Relaxed structures from a DFT study of AlI3 adsorbed on Al-terminated Al3Ta(110) precovered with 15.1 F per nm²

They can include metastable forms and reference structures, such as a clean host or a free molecule. Learned potentials proposed many of the starting structures, and made any amorphous part.

A slab (Al67F21I3Ta18), relaxed in rev-vdW-DF2 with the first 48 atoms held:
109
Lattice="10.8783 0 0 -2.7196 12.8247 0 0 0 30" pbc="T T F"
Al 1.36 2.138 6
Al 4.079 2.138 6
Al 6.799 2.138 6
Al 9.518 2.138 6
Al -1.36 6.412 6
Al 1.36 6.412 6
Al 4.079 6.412 6
Al 6.799 6.412 6
Al -1.36 10.687 6
Al 1.36 10.687 6
Al 4.079 10.687 6
Al 6.799 10.687 6
Al 0 0 7.36
Ta 2.72 0 7.36
Al 5.439 0 7.36
Ta 8.159 0 7.36
Ta 0 4.275 7.36
Al 2.72 4.275 7.36
Ta 5.439 4.275 7.36
Al 8.159 4.275 7.36
Al 0 8.55 7.36
Ta 2.72 8.55 7.36
Al 5.439 8.55 7.36
Ta 8.159 8.55 7.36
Al 1.36 2.138 8.72
Al 4.079 2.138 8.72
Al 6.799 2.138 8.72
Al 9.518 2.138 8.72
Al -1.36 6.412 8.72
Al 1.36 6.412 8.72
Al 4.079 6.412 8.72
Al 6.799 6.412 8.72
Al -1.36 10.687 8.72
Al 1.36 10.687 8.72
Al 4.079 10.687 8.72
Al 6.799 10.687 8.72
Ta 0 0 10.079
Al 2.72 0 10.079
Ta 5.439 0 10.079
Al 8.159 0 10.079
Al 0 4.275 10.079
Ta 2.72 4.275 10.079
Al 5.439 4.275 10.079
Ta 8.159 4.275 10.079
Ta 0 8.55 10.079
Al 2.72 8.55 10.079
Ta 5.439 8.55 10.079
Al 8.159 8.55 10.079
Al 6.797 2.131 11.437
Al 1.341 6.396 11.416
Al 1.367 10.667 11.45
Al 1.371 2.112 11.479
Al 4.096 2.093 11.455
Al 9.52 2.151 11.505
Al 4.064 6.355 11.511
Al -1.376 10.689 11.477
Al 6.794 10.723 11.472
Al 6.807 6.417 11.59
Al 9.497 6.441 11.568
Al 4.084 10.683 11.633
Ta 8.173 0.079 12.711
Ta 5.459 4.207 12.716
Ta 0.013 4.287 12.696
Ta 8.174 8.624 12.68
Ta -0.038 12.768 12.736
Al 2.722 4.21 12.812
Al 0.044 8.472 12.803
Ta 2.69 8.463 12.779
Al 5.333 8.459 12.847
Al 10.845 0.001 12.864
Al 8.18 4.172 12.897
Al 2.727 12.737 12.929
Al 1.295 6.351 14.139
F 6.602 9.03 14.07
Al 3.854 2.001 14.22
Al 6.679 2.126 14.191
Al 1.278 10.708 14.212
F 0.514 2.887 14.322
F -1.748 9.354 14.408
F 4.657 5.159 14.754
Al 6.597 5.588 14.844
Al -1.354 11.204 14.845
Al 6.118 11.383 14.829
Al 1.273 1.349 14.967
Al -1.113 5.375 14.975
F 8.22 6.397 15.008
Al 9.023 1.15 15.107
Al 3.872 6.865 15.05
Al 3.557 9.551 15.052
F 5.271 1.804 15.37
F -0.05 6.789 15.375
F 5.71 7.079 15.398
F 7.789 11.034 15.474
F 2.667 2.275 15.646
F 2.398 5.982 15.583
F 0.074 10.411 15.62
F 2.536 10.89 15.633
F 7.831 2.343 15.655
F 5.084 10.225 15.718
F 10.563 1.437 15.948
F -1.181 12.644 15.997
F 5.928 12.603 16.224
F 9.652 4.433 16.346
F 3.587 8.225 16.275
F 6.728 4.762 16.399
Al 6.642 5.034 18.244
I 4.125 5.347 18.389
I 7.934 7.179 18.53
I 7.524 2.937 19.264

A slab (Al67F21I3Ta18), relaxed in rev-vdW-DF2 with the first 48 atoms held:
109
Lattice="10.8783 0 0 -2.7196 12.8247 0 0 0 30" pbc="T T F"
Al 1.36 2.138 6
Al 4.079 2.138 6
Al 6.799 2.138 6
Al 9.518 2.138 6
Al -1.36 6.412 6
Al 1.36 6.412 6
Al 4.079 6.412 6
Al 6.799 6.412 6
Al -1.36 10.687 6
Al 1.36 10.687 6
Al 4.079 10.687 6
Al 6.799 10.687 6
Al 0 0 7.36
Ta 2.72 0 7.36
Al 5.439 0 7.36
Ta 8.159 0 7.36
Ta 0 4.275 7.36
Al 2.72 4.275 7.36
Ta 5.439 4.275 7.36
Al 8.159 4.275 7.36
Al 0 8.55 7.36
Ta 2.72 8.55 7.36
Al 5.439 8.55 7.36
Ta 8.159 8.55 7.36
Al 1.36 2.138 8.72
Al 4.079 2.138 8.72
Al 6.799 2.138 8.72
Al 9.518 2.138 8.72
Al -1.36 6.412 8.72
Al 1.36 6.412 8.72
Al 4.079 6.412 8.72
Al 6.799 6.412 8.72
Al -1.36 10.687 8.72
Al 1.36 10.687 8.72
Al 4.079 10.687 8.72
Al 6.799 10.687 8.72
Ta 0 0 10.079
Al 2.72 0 10.079
Ta 5.439 0 10.079
Al 8.159 0 10.079
Al 0 4.275 10.079
Ta 2.72 4.275 10.079
Al 5.439 4.275 10.079
Ta 8.159 4.275 10.079
Ta 0 8.55 10.079
Al 2.72 8.55 10.079
Ta 5.439 8.55 10.079
Al 8.159 8.55 10.079
Al 6.796 2.131 11.437
Al 1.341 6.396 11.416
Al 1.367 10.667 11.45
Al 1.37 2.112 11.479
Al 4.096 2.093 11.454
Al 9.519 2.151 11.505
Al 4.064 6.355 11.511
Al -1.375 10.688 11.478
Al 6.794 10.724 11.473
Al 6.806 6.417 11.588
Al 9.496 6.442 11.567
Al 4.083 10.684 11.633
Ta 8.172 0.081 12.711
Ta 5.458 4.208 12.716
Ta 0.012 4.288 12.696
Ta 8.175 8.625 12.681
Ta -0.039 12.769 12.736
Al 2.72 4.21 12.812
Al 0.044 8.474 12.803
Ta 2.69 8.463 12.779
Al 5.331 8.46 12.845
Al 10.845 0.001 12.864
Al 8.179 4.176 12.897
Al 2.727 12.737 12.93
Al 1.291 6.352 14.141
F 6.6 9.018 14.07
Al 3.852 2.003 14.218
Al 6.677 2.128 14.189
Al 1.275 10.709 14.211
F 0.508 2.885 14.32
F -1.76 9.357 14.414
F 4.651 5.152 14.755
Al -1.36 11.203 14.847
Al 6.112 11.39 14.832
Al 6.593 5.581 14.854
Al 1.272 1.349 14.967
Al -1.114 5.372 14.979
F 8.216 6.388 15.02
Al 3.869 6.864 15.047
Al 9.023 1.155 15.106
Al 3.555 9.55 15.053
F 5.27 1.809 15.368
F -0.053 6.788 15.377
F 5.705 7.072 15.404
F 7.783 11.041 15.477
F 2.665 2.278 15.645
F 2.396 5.982 15.583
F 0.07 10.412 15.618
F 2.533 10.889 15.633
F 7.833 2.349 15.652
F 5.083 10.226 15.717
F 10.563 1.437 15.948
F -1.182 12.645 15.997
F 5.922 12.609 16.224
F 9.658 4.423 16.346
F 3.585 8.225 16.275
F 6.718 4.753 16.407
Al 6.63 5.014 18.257
I 4.12 5.361 18.404
I 7.954 7.137 18.557
I 7.482 2.894 19.256

A slab (Al67F21I3Ta18), relaxed in rev-vdW-DF2 with the first 48 atoms held:
109
Lattice="10.8783 0 0 -2.7196 12.8247 0 0 0 30" pbc="T T F"
Al 1.36 2.138 6
Al 4.079 2.138 6
Al 6.799 2.138 6
Al 9.518 2.138 6
Al -1.36 6.412 6
Al 1.36 6.412 6
Al 4.079 6.412 6
Al 6.799 6.412 6
Al -1.36 10.687 6
Al 1.36 10.687 6
Al 4.079 10.687 6
Al 6.799 10.687 6
Al 0 0 7.36
Ta 2.72 0 7.36
Al 5.439 0 7.36
Ta 8.159 0 7.36
Ta 0 4.275 7.36
Al 2.72 4.275 7.36
Ta 5.439 4.275 7.36
Al 8.159 4.275 7.36
Al 0 8.55 7.36
Ta 2.72 8.55 7.36
Al 5.439 8.55 7.36
Ta 8.159 8.55 7.36
Al 1.36 2.138 8.72
Al 4.079 2.138 8.72
Al 6.799 2.138 8.72
Al 9.518 2.138 8.72
Al -1.36 6.412 8.72
Al 1.36 6.412 8.72
Al 4.079 6.412 8.72
Al 6.799 6.412 8.72
Al -1.36 10.687 8.72
Al 1.36 10.687 8.72
Al 4.079 10.687 8.72
Al 6.799 10.687 8.72
Ta 0 0 10.079
Al 2.72 0 10.079
Ta 5.439 0 10.079
Al 8.159 0 10.079
Al 0 4.275 10.079
Ta 2.72 4.275 10.079
Al 5.439 4.275 10.079
Ta 8.159 4.275 10.079
Ta 0 8.55 10.079
Al 2.72 8.55 10.079
Ta 5.439 8.55 10.079
Al 8.159 8.55 10.079
Al 6.799 2.132 11.443
Al 1.341 6.394 11.418
Al 1.366 10.667 11.449
Al 1.365 2.113 11.482
Al 4.097 2.095 11.452
Al 9.512 2.158 11.522
Al 4.063 6.356 11.504
Al -1.373 10.688 11.479
Al 6.798 10.722 11.472
Al 6.805 6.416 11.584
Al 9.495 6.444 11.564
Al 4.085 10.684 11.625
Ta 8.176 0.068 12.705
Ta 5.451 4.212 12.712
Ta 0.002 4.297 12.711
Ta 8.178 8.623 12.681
Ta -0.035 12.767 12.733
Al 2.714 4.191 12.81
Al 0.048 8.463 12.805
Ta 2.696 8.464 12.778
Al 5.34 8.473 12.831
Al 10.85 0.008 12.865
Al 8.153 4.223 12.903
Al 2.734 12.737 12.929
F 6.602 8.999 14.079
Al 3.875 1.993 14.21
Al 6.703 2.151 14.193
Al 1.322 6.342 14.157
Al 1.275 10.713 14.208
F 0.524 2.901 14.354
F -1.752 9.345 14.413
F 4.653 5.171 14.679
Al -1.355 11.203 14.845
Al 6.116 11.362 14.816
Al -1.129 5.433 14.916
Al 3.889 6.911 14.931
Al 1.282 1.354 14.982
Al 6.568 5.508 15.016
Al 9.03 1.112 15.093
F 8.203 6.367 15.115
Al 3.545 9.559 15.062
F 5.302 1.795 15.353
F -0.026 6.772 15.411
F 5.685 7.047 15.447
F 7.789 11.028 15.469
F 2.705 2.252 15.634
F 7.894 2.36 15.621
F 2.476 5.996 15.578
F 0.073 10.407 15.614
F 2.53 10.898 15.639
F 5.083 10.215 15.718
F 10.561 1.424 15.943
F -1.177 12.641 15.998
F 5.924 12.58 16.215
F 3.596 8.212 16.253
F 9.689 4.487 16.404
F 6.633 4.613 16.416
Al 9.883 4.525 18.275
I 1.487 4.114 18.457
I 9.109 6.874 18.755
I 8.477 2.63 19.112

A slab (Al67F21I3Ta18), relaxed in rev-vdW-DF2 with the first 48 atoms held:
109
Lattice="10.8783 0 0 -2.7196 12.8247 0 0 0 30" pbc="T T F"
Al 1.36 2.138 6
Al 4.079 2.138 6
Al 6.799 2.138 6
Al 9.518 2.138 6
Al -1.36 6.412 6
Al 1.36 6.412 6
Al 4.079 6.412 6
Al 6.799 6.412 6
Al -1.36 10.687 6
Al 1.36 10.687 6
Al 4.079 10.687 6
Al 6.799 10.687 6
Al 0 0 7.36
Ta 2.72 0 7.36
Al 5.439 0 7.36
Ta 8.159 0 7.36
Ta 0 4.275 7.36
Al 2.72 4.275 7.36
Ta 5.439 4.275 7.36
Al 8.159 4.275 7.36
Al 0 8.55 7.36
Ta 2.72 8.55 7.36
Al 5.439 8.55 7.36
Ta 8.159 8.55 7.36
Al 1.36 2.138 8.72
Al 4.079 2.138 8.72
Al 6.799 2.138 8.72
Al 9.518 2.138 8.72
Al -1.36 6.412 8.72
Al 1.36 6.412 8.72
Al 4.079 6.412 8.72
Al 6.799 6.412 8.72
Al -1.36 10.687 8.72
Al 1.36 10.687 8.72
Al 4.079 10.687 8.72
Al 6.799 10.687 8.72
Ta 0 0 10.079
Al 2.72 0 10.079
Ta 5.439 0 10.079
Al 8.159 0 10.079
Al 0 4.275 10.079
Ta 2.72 4.275 10.079
Al 5.439 4.275 10.079
Ta 8.159 4.275 10.079
Ta 0 8.55 10.079
Al 2.72 8.55 10.079
Ta 5.439 8.55 10.079
Al 8.159 8.55 10.079
Al 6.781 2.145 11.437
Al 1.331 6.396 11.413
Al 4.072 6.376 11.439
Al 4.071 10.697 11.419
Al 1.353 2.111 11.541
Al -1.365 10.691 11.463
Al 1.351 10.676 11.459
Al 6.817 10.726 11.485
Al 4.062 2.094 11.597
Al 9.497 2.147 11.563
Al 6.83 6.428 11.559
Al 9.495 6.429 11.557
Ta 0.012 4.311 12.717
Ta 2.751 8.481 12.675
Ta 8.219 8.663 12.725
Ta -0.065 12.716 12.688
Al 2.715 4.196 12.839
Ta 5.425 4.301 12.818
Al 0.023 8.433 12.793
Al 5.365 8.52 12.829
Al 2.648 12.782 12.848
Ta 5.372 12.805 12.834
Al 10.813 0.078 12.888
Al 8.18 4.2 12.881
Al 6.531 2.111 14.107
Al 1.336 6.284 14.145
F 6.647 8.79 14.133
Al 3.96 10.596 14.113
Al 4.067 6.499 14.205
F 0.896 9.287 14.322
F -1.848 9.701 14.43
F 0.342 2.873 14.5
Al 1.046 11.101 14.526
Al -1.134 5.511 14.92
Al 6.575 5.555 14.867
Al -1.523 11.548 14.905
F 8.166 6.503 14.999
Al 4.273 3.255 15.071
Al 6.198 11.502 15.085
Al 8.819 1.242 15.186
F 2.688 2.402 15.243
F 5.217 1.73 15.414
F 2.694 6.144 15.416
F 0.046 6.859 15.368
F 2.605 10.897 15.38
F 5.384 6.79 15.504
F 7.631 2.473 15.607
F 5.077 10.232 15.623
F 7.799 11.223 15.838
F 1.294 0.38 15.912
Al 0.976 2.134 15.953
F -0.126 10.988 15.951
F 10.101 1.737 16.281
F 9.667 4.637 16.346
F 5.75 12.7 16.381
F 6.952 4.879 16.491
F 1.277 2.916 17.381
I 4.085 4.036 17.716
Al 6.586 4.715 18.244
I 6.709 7.015 19.182
I 7.825 2.831 19.267

A slab (Al67F21I3Ta18), relaxed in rev-vdW-DF2 with the first 48 atoms held:
109
Lattice="10.8783 0 0 -2.7196 12.8247 0 0 0 30" pbc="T T F"
Al 1.36 2.138 6
Al 4.079 2.138 6
Al 6.799 2.138 6
Al 9.518 2.138 6
Al -1.36 6.412 6
Al 1.36 6.412 6
Al 4.079 6.412 6
Al 6.799 6.412 6
Al -1.36 10.687 6
Al 1.36 10.687 6
Al 4.079 10.687 6
Al 6.799 10.687 6
Al 0 0 7.36
Ta 2.72 0 7.36
Al 5.439 0 7.36
Ta 8.159 0 7.36
Ta 0 4.275 7.36
Al 2.72 4.275 7.36
Ta 5.439 4.275 7.36
Al 8.159 4.275 7.36
Al 0 8.55 7.36
Ta 2.72 8.55 7.36
Al 5.439 8.55 7.36
Ta 8.159 8.55 7.36
Al 1.36 2.138 8.72
Al 4.079 2.138 8.72
Al 6.799 2.138 8.72
Al 9.518 2.138 8.72
Al -1.36 6.412 8.72
Al 1.36 6.412 8.72
Al 4.079 6.412 8.72
Al 6.799 6.412 8.72
Al -1.36 10.687 8.72
Al 1.36 10.687 8.72
Al 4.079 10.687 8.72
Al 6.799 10.687 8.72
Ta 0 0 10.079
Al 2.72 0 10.079
Ta 5.439 0 10.079
Al 8.159 0 10.079
Al 0 4.275 10.079
Ta 2.72 4.275 10.079
Al 5.439 4.275 10.079
Ta 8.159 4.275 10.079
Ta 0 8.55 10.079
Al 2.72 8.55 10.079
Ta 5.439 8.55 10.079
Al 8.159 8.55 10.079
Al 4.084 2.149 11.449
Al 1.34 6.439 11.424
Al 1.334 10.712 11.448
Al 4.036 10.712 11.422
Al 1.368 2.139 11.501
Al 6.841 2.122 11.458
Al 4.09 6.379 11.517
Al 6.845 6.359 11.483
Al 9.51 6.423 11.531
Al -1.38 10.701 11.494
Al 6.781 10.668 11.467
Al 9.538 2.109 11.571
Ta 8.142 8.589 12.648
Ta 5.499 4.196 12.677
Ta 0.018 4.34 12.682
Ta 2.689 0.024 12.789
Al 5.325 8.34 12.828
Ta 2.676 8.566 12.788
Ta 5.505 12.704 12.764
Al 5.346 0.118 12.869
Al 8.2 4.121 12.889
Al 2.81 4.471 12.896
Al 0.041 8.595 12.876
Al 8.166 12.727 12.887
Al 4.113 10.558 14.022
F 6.561 0.642 14.13
Al 3.983 2.274 14.197
Al 1.218 6.363 14.187
F 6.429 7.648 14.172
F -1.231 8.589 14.172
Al 1.384 10.702 14.197
F 0.527 3.055 14.332
F 7.465 9.766 14.302
Al 6.298 5.813 14.753
Al 1.414 1.627 14.933
Al 9.125 1.157 15.023
Al 6.428 3.094 14.964
Al 9.651 5.31 15.008
Al 6.655 11.191 15.031
Al -0.885 11.813 15.135
F 8.07 6.196 15.209
Al 3.48 7.557 15.177
F 2.864 11.2 15.247
F 2.707 2.725 15.517
F -0.109 6.657 15.482
F 2.385 6.18 15.633
F 5.145 2.077 15.692
F 7.889 2.27 15.685
F 4.94 6.606 15.722
F 0.257 10.567 15.74
F 8.381 11.375 15.801
F -0.216 1.48 15.86
F 6.431 4.484 16.112
F 6.111 12.607 16.155
F 1.958 0.369 16.271
F 9.662 4.289 16.337
F 6.064 10.079 16.395
I 3.247 8.714 17.668
Al 5.755 9.501 18.067
I 7.313 7.595 18.418
I 5.72 11.42 19.635

A slab (Al67F21I3Ta18), relaxed in rev-vdW-DF2 with the first 48 atoms held:
109
Lattice="10.8783 0 0 -2.7196 12.8247 0 0 0 30" pbc="T T F"
Al 1.36 2.138 6
Al 4.079 2.138 6
Al 6.799 2.138 6
Al 9.518 2.138 6
Al -1.36 6.412 6
Al 1.36 6.412 6
Al 4.079 6.412 6
Al 6.799 6.412 6
Al -1.36 10.687 6
Al 1.36 10.687 6
Al 4.079 10.687 6
Al 6.799 10.687 6
Al 0 0 7.36
Ta 2.72 0 7.36
Al 5.439 0 7.36
Ta 8.159 0 7.36
Ta 0 4.275 7.36
Al 2.72 4.275 7.36
Ta 5.439 4.275 7.36
Al 8.159 4.275 7.36
Al 0 8.55 7.36
Ta 2.72 8.55 7.36
Al 5.439 8.55 7.36
Ta 8.159 8.55 7.36
Al 1.36 2.138 8.72
Al 4.079 2.138 8.72
Al 6.799 2.138 8.72
Al 9.518 2.138 8.72
Al -1.36 6.412 8.72
Al 1.36 6.412 8.72
Al 4.079 6.412 8.72
Al 6.799 6.412 8.72
Al -1.36 10.687 8.72
Al 1.36 10.687 8.72
Al 4.079 10.687 8.72
Al 6.799 10.687 8.72
Ta 0 0 10.079
Al 2.72 0 10.079
Ta 5.439 0 10.079
Al 8.159 0 10.079
Al 0 4.275 10.079
Ta 2.72 4.275 10.079
Al 5.439 4.275 10.079
Ta 8.159 4.275 10.079
Ta 0 8.55 10.079
Al 2.72 8.55 10.079
Ta 5.439 8.55 10.079
Al 8.159 8.55 10.079
Al 4.098 2.096 11.449
Al 6.799 2.137 11.446
Al 1.338 6.395 11.423
Al 1.366 10.667 11.447
Al 1.364 2.114 11.477
Al 9.51 2.163 11.52
Al 4.064 6.358 11.5
Al -1.373 10.685 11.48
Al 6.795 10.722 11.474
Al 6.805 6.417 11.58
Al 9.495 6.445 11.563
Al 4.084 10.684 11.627
Ta 8.174 0.077 12.706
Ta 5.453 4.216 12.717
Ta 0.004 4.294 12.707
Ta 8.177 8.623 12.682
Ta -0.038 12.768 12.732
Al 2.713 4.205 12.81
Al 0.045 8.46 12.803
Ta 2.694 8.462 12.781
Al 5.337 8.47 12.83
Al 10.845 0.002 12.854
Al 8.163 4.253 12.92
Al 2.732 12.739 12.929
F 6.598 8.967 14.081
Al 3.865 2.001 14.197
Al 6.692 2.158 14.199
Al 1.296 6.34 14.171
Al 1.275 10.71 14.202
F 0.543 2.89 14.327
F -1.777 9.344 14.428
F 4.625 5.175 14.664
Al -1.362 11.197 14.832
Al 6.107 11.397 14.825
Al 3.879 6.909 14.926
Al 1.288 1.342 14.953
Al -1.105 5.316 15.048
Al 9.025 1.147 15.079
Al 6.564 5.473 15.054
Al 3.552 9.565 15.054
F 8.208 6.274 15.208
F 5.281 1.77 15.346
F -0.039 6.747 15.423
F 5.68 7.026 15.458
F 7.779 11.043 15.472
F 2.465 6.004 15.605
F 0.068 10.396 15.602
F 2.529 10.895 15.639
F 2.694 2.251 15.651
F 7.856 2.344 15.661
F 5.088 10.229 15.718
F 10.567 1.416 15.915
F -1.173 12.636 15.991
F 5.921 12.613 16.221
F 3.603 8.221 16.253
F 9.805 4.363 16.417
F 6.52 4.6 16.471
I 5.467 2.451 18.938
Al 3.337 1.224 19.041
I 1.192 2.458 19.018
I 0.625 11.573 19.122

A slab (Al67F21I3Ta18), relaxed in rev-vdW-DF2 with the first 48 atoms held:
109
Lattice="10.8783 0 0 -2.7196 12.8247 0 0 0 30" pbc="T T F"
Al 1.36 2.138 6
Al 4.079 2.138 6
Al 6.799 2.138 6
Al 9.518 2.138 6
Al -1.36 6.412 6
Al 1.36 6.412 6
Al 4.079 6.412 6
Al 6.799 6.412 6
Al -1.36 10.687 6
Al 1.36 10.687 6
Al 4.079 10.687 6
Al 6.799 10.687 6
Al 0 0 7.36
Ta 2.72 0 7.36
Al 5.439 0 7.36
Ta 8.159 0 7.36
Ta 0 4.275 7.36
Al 2.72 4.275 7.36
Ta 5.439 4.275 7.36
Al 8.159 4.275 7.36
Al 0 8.55 7.36
Ta 2.72 8.55 7.36
Al 5.439 8.55 7.36
Ta 8.159 8.55 7.36
Al 1.36 2.138 8.72
Al 4.079 2.138 8.72
Al 6.799 2.138 8.72
Al 9.518 2.138 8.72
Al -1.36 6.412 8.72
Al 1.36 6.412 8.72
Al 4.079 6.412 8.72
Al 6.799 6.412 8.72
Al -1.36 10.687 8.72
Al 1.36 10.687 8.72
Al 4.079 10.687 8.72
Al 6.799 10.687 8.72
Ta 0 0 10.079
Al 2.72 0 10.079
Ta 5.439 0 10.079
Al 8.159 0 10.079
Al 0 4.275 10.079
Ta 2.72 4.275 10.079
Al 5.439 4.275 10.079
Ta 8.159 4.275 10.079
Ta 0 8.55 10.079
Al 2.72 8.55 10.079
Ta 5.439 8.55 10.079
Al 8.159 8.55 10.079
Al 4.098 2.096 11.449
Al 6.799 2.137 11.446
Al 1.339 6.395 11.422
Al 1.366 10.667 11.447
Al 1.364 2.114 11.477
Al 9.51 2.163 11.52
Al 4.064 6.358 11.501
Al -1.373 10.685 11.48
Al 6.795 10.722 11.473
Al 6.806 6.417 11.58
Al 9.495 6.445 11.563
Al 4.084 10.685 11.627
Ta 8.174 0.077 12.705
Ta 5.453 4.215 12.717
Ta 0.004 4.294 12.707
Ta 8.177 8.623 12.682
Ta -0.038 12.769 12.732
Al 2.713 4.205 12.81
Al 0.045 8.46 12.803
Ta 2.694 8.462 12.781
Al 5.337 8.47 12.829
Al 10.845 0.002 12.854
Al 8.163 4.251 12.919
Al 2.732 12.739 12.929
F 6.599 8.97 14.08
Al 3.865 2 14.197
Al 6.691 2.159 14.2
Al 1.297 6.34 14.171
Al 1.275 10.71 14.202
F 0.544 2.891 14.327
F -1.776 9.345 14.427
F 4.626 5.175 14.665
Al -1.362 11.197 14.832
Al 6.108 11.396 14.824
Al 3.879 6.909 14.925
Al 1.287 1.342 14.953
Al -1.105 5.319 15.046
Al 6.566 5.477 15.049
Al 9.024 1.147 15.079
Al 3.553 9.565 15.053
F 8.21 6.28 15.202
F 5.281 1.771 15.347
F -0.038 6.749 15.422
F 5.681 7.028 15.454
F 7.779 11.042 15.472
F 2.466 6.003 15.604
F 0.068 10.397 15.602
F 2.529 10.895 15.638
F 2.694 2.251 15.652
F 7.856 2.343 15.662
F 5.087 10.229 15.718
F 10.567 1.417 15.914
F -1.173 12.636 15.991
F 5.921 12.613 16.22
F 3.603 8.221 16.252
F 9.802 4.366 16.416
F 6.528 4.605 16.468
I 5.458 2.513 18.943
Al 3.351 1.247 19.04
I 1.184 2.44 19.027
I 0.686 11.596 19.105

A slab (Al66F21Ta18), relaxed in rev-vdW-DF2 with the first 48 atoms held:
105
Lattice="10.8783 0 0 -2.7196 12.8247 0 0 0 30" pbc="T T F"
Al 1.36 2.138 6
Al 4.079 2.138 6
Al 6.799 2.138 6
Al 9.518 2.138 6
Al -1.36 6.412 6
Al 1.36 6.412 6
Al 4.079 6.412 6
Al 6.799 6.412 6
Al -1.36 10.687 6
Al 1.36 10.687 6
Al 4.079 10.687 6
Al 6.799 10.687 6
Al 0 0 7.36
Ta 2.72 0 7.36
Al 5.439 0 7.36
Ta 8.159 0 7.36
Ta 0 4.275 7.36
Al 2.72 4.275 7.36
Ta 5.439 4.275 7.36
Al 8.159 4.275 7.36
Al 0 8.55 7.36
Ta 2.72 8.55 7.36
Al 5.439 8.55 7.36
Ta 8.159 8.55 7.36
Al 1.36 2.138 8.72
Al 4.079 2.138 8.72
Al 6.799 2.138 8.72
Al 9.518 2.138 8.72
Al -1.36 6.412 8.72
Al 1.36 6.412 8.72
Al 4.079 6.412 8.72
Al 6.799 6.412 8.72
Al -1.36 10.687 8.72
Al 1.36 10.687 8.72
Al 4.079 10.687 8.72
Al 6.799 10.687 8.72
Ta 0 0 10.079
Al 2.72 0 10.079
Ta 5.439 0 10.079
Al 8.159 0 10.079
Al 0 4.275 10.079
Ta 2.72 4.275 10.079
Al 5.439 4.275 10.079
Ta 8.159 4.275 10.079
Ta 0 8.55 10.079
Al 2.72 8.55 10.079
Ta 5.439 8.55 10.079
Al 8.159 8.55 10.079
Al 1.342 6.416 11.419
Al 4.074 6.393 11.437
Al 4.072 10.687 11.423
Al 4.083 2.148 11.536
Al 6.792 2.15 11.521
Al 1.385 2.152 11.504
Al 9.491 2.156 11.532
Al -1.345 6.424 11.519
Al 6.831 6.403 11.499
Al -1.387 10.691 11.514
Al 1.386 10.679 11.487
Al 6.802 10.689 11.537
Ta 8.166 8.54 12.62
Ta 0.018 4.31 12.71
Ta 5.457 4.338 12.731
Ta 2.774 8.481 12.698
Ta -0.019 12.784 12.69
Al 5.427 0.036 12.845
Al 2.766 4.298 12.85
Ta 5.422 12.801 12.764
Al -0.027 0.17 12.856
Al 8.181 4.217 12.927
Al 5.4 8.456 12.894
Al 0.041 8.646 12.947
Al 4.092 10.69 14.094
Al 1.382 6.35 14.158
F -1.347 8.541 14.194
F 6.786 8.528 14.195
Al 3.281 1.987 14.328
Al 6.204 2.322 14.329
Al 4.143 6.408 14.256
F 0.252 2.787 14.403
F 0.955 9.443 14.487
Al 1.096 11.242 14.556
Al 6.542 11.431 14.827
Al -1.002 5.368 14.989
Al -1.261 12.317 15.017
Al 6.483 5.225 15.149
Al 8.651 1.13 15.173
F 2.73 11.021 15.329
F 4.756 1.828 15.374
F 2.727 6.08 15.414
F 0.084 6.775 15.431
F 8.231 11.081 15.373
F 8.236 5.941 15.48
F 5.328 10.247 15.458
F 2.346 2.813 15.643
F 5.394 6.629 15.606
F 7.192 1.919 15.807
F -0.006 11.425 16.032
F 0.874 0.737 16.107
F 9.655 2.12 16.22
Al 0.544 2.66 16.213
F -0.28 4.396 16.278
F 6.244 12.521 16.267
F 6.437 4.307 16.548
F 0.897 2.71 17.838
